Computed values

crystal; space group; theory; result
YV6Sn2Ge4; P6/mmm, No. 191; r2SCAN meta-GGA; "ε2 at 0.5 eV excluding the intraband (Drude) term 78; ε2 at 0.75 eV excluding the intraband (Drude) term 43; ε2 at 1 eV excluding the intraband (Drude) term 33; ε2 at 1.25 eV excluding the intraband (Drude) term 31; ε2 at 1.5 eV excluding the intraband (Drude) term 25; ε2 at 2 eV excluding the intraband (Drude) term 19"
Y6SbS4; Cmcm, No. 63; r2SCAN meta-GGA; "ε2 at 0.5 eV excluding the intraband (Drude) term 64; ε2 at 0.75 eV excluding the intraband (Drude) term 48; ε2 at 1 eV excluding the intraband (Drude) term 34; ε2 at 1.25 eV excluding the intraband (Drude) term 23; ε2 at 1.5 eV excluding the intraband (Drude) term 14; ε2 at 2 eV excluding the intraband (Drude) term 8.0"
Fe7Co; Immm, No. 71; r2SCAN meta-GGA; "number of electrons in occupied 3d states per Fe atom 6.8; mean energy of the filled iron 3d states measured from the Fermi level -2.38 eV; number of electrons in occupied 3d states per Co atom 7.8; mean energy of the filled cobalt 3d states measured from the Fermi level -2.49 eV"
Cs2(OH)I; P21/m, No. 11; r2SCAN+rVV10; "first-neighbor distance r(O–H) 0.97 Å; first-neighbor distance r(Cs–O) 2.83 Å; first-neighbor distance r(H–I) 3.44 Å"
MgTi4Ni5; P4/mmm, No. 123; r2SCAN meta-GGA; ρλ along the worst axis 9.68 ×10⁻¹⁶ Ω m²
WMnRh2; P4/mmm, No. 123; r2SCAN meta-GGA; "number of electrons in occupied 5d states per W atom 4.8; mean energy of the filled tungsten 5d states measured from the Fermi level -3.26 eV; number of electrons in occupied 3d states per Mn atom 5.6; mean energy of the filled manganese 3d states measured from the Fermi level -2.67 eV; number of electrons in occupied 4d states per Rh atom 8.3; mean energy of the filled rhodium 4d states measured from the Fermi level -3.20 eV"
elpasolite cesium sodium lanthanum chloride; Fm-3m, No. 225; r2SCAN+rVV10; "n-type DOS effective mass 30 m₀; effective DOS Nc (T = 300 K) 4.2e+21 per cm³; ΔE to next CB 0.08 eV; hole effective mass 2.5 m₀; m*_DOS,h 9.7 m₀; 300 K effective density of valence-band states NV 7.5e+20 per cm³"
C9H15N3O6S; P-1, No. 2; r2SCAN+rVV10; "electron effective mass at 2° from the a axis 1.3 m₀; electron mass 9° off the [1−1−1] direction 16 m₀; electron mass 9° off the [01−1] direction 38 m₀"